Simulation summary

ZnSnPbCl6 [P312] was studied in PBEsol, where its mass per unit volume equals 4.287 g/cm3, its nearest-neighbor distance averaged over all atoms equals 2.553 Å, its lattice constant a equals 6.790 Å, its lattice parameter c equals 5.860 Å and its average distance from the Zn site to its 6 nearest neighbors equals 2.469 Å.

cubic Li2LaAl [Fm-3m, No. 225] was studied in PBE, where its mass per unit volume equals 3.506 g/cm3, its nearest-neighbor distance averaged over all atoms equals 3.024 Å, its lattice constant a equals 6.983 Å and its average distance from the Al site to its 8 nearest neighbors equals 3.024 Å.

Within PBEsol, Ti2NiSi [I-4m2] is found to have a mass per unit volume of 5.590 g/cm3, a nearest-neighbor distance averaged over all atoms of 2.540 Å, a lattice constant a of 3.592 Å, a lattice parameter c of 8.406 Å and an average distance from the Ti site to its 12 nearest neighbors of 2.689 Å.

tetragonal PrPtGa3 [I-4m2, No. 119] was studied in PBEsol, where its mass per unit volume equals 9.816 g/cm3, its nearest-neighbor distance averaged over all atoms equals 2.629 Å, its lattice constant a equals 4.137 Å, its lattice parameter c equals 10.78 Å and its average distance from the Pr site to its 16 nearest neighbors equals 3.284 Å.

Within PBE, HfGeN2 [P4/nmm] is found to have a mass per unit volume of 8.565 g/cm3, a nearest-neighbor distance averaged over all atoms of 2.172 Å, a lattice constant a of 3.064 Å, a lattice parameter c of 11.53 Å and an average distance from the Ge site to its 6 nearest neighbors of 2.552 Å.

tetragonal SrCaTi2O6 [P4mm, No. 99] was studied in PBEsol, where its mass per unit volume equals 4.548 g/cm3, its nearest-neighbor distance averaged over all atoms equals 2.033 Å, its lattice constant a equals 3.861 Å, its lattice parameter c equals 7.822 Å and its average distance from the Ca site to its 12 nearest neighbors equals 2.729 Å.

Y2InAlN4 [P2/m] was studied in PBEsol, where its mass per unit volume equals 6.295 g/cm3, its nearest-neighbor distance averaged over all atoms equals 2.250 Å, its lattice constant a equals 5.530 Å, its unit cell dimension b equals 3.324 Å, its lattice parameter c equals 5.726 Å and its cell angle beta (conventional cell) equals 109.7 °.

TaV5N6 [P-6m2] was studied in PBE, where its mass per unit volume equals 7.894 g/cm3, its nearest-neighbor distance averaged over all atoms equals 2.093 Å, its lattice constant a equals 2.794 Å, its lattice parameter c equals 16.17 Å and its average distance from the V site to its 6 nearest neighbors equals 2.085 Å.

Within PBEsol, orthorhombic InAl2Sb3 [Imm2, No. 44] is found to have a mass per unit volume of 4.775 g/cm3, a nearest-neighbor distance averaged over all atoms of 2.690 Å, a lattice constant a of 4.445 Å, a unit cell dimension b of 13.31 Å, a lattice parameter c of 6.277 Å and an average distance from the Sb site to its 4 nearest neighbors of 2.721 Å.

diamond cubic Si was studied in LDA, where its mass per unit volume equals 2.369 g/cm3, its nearest-neighbor distance averaged over all atoms equals 2.338 Å, its lattice constant a equals 5.401 Å and its average distance from the Si site to its 4 nearest neighbors equals 2.338 Å. Experiment gives Si (Fd-3m) a density of 2.33 g/cm³ (bulk) and a = 5.4 Å (diamond).

monoclinic V2TaNbO8 [Pm, No. 6] (spins alternating (010) planes) was studied in LDA, where its mass per unit volume equals 6.622 g/cm3 and its nearest-neighbor distance averaged over all atoms equals 1.931 Å.

rhombohedral HgAuAlO4 [R3m, No. 160] was studied in PBEsol, where its mass per unit volume equals 9.225 g/cm3, its nearest-neighbor distance averaged over all atoms equals 2.011 Å, its lattice constant a equals 3.335 Å, its lattice parameter c equals 27.38 Å and its average distance from the Hg site to its 4 nearest neighbors equals 2.251 Å.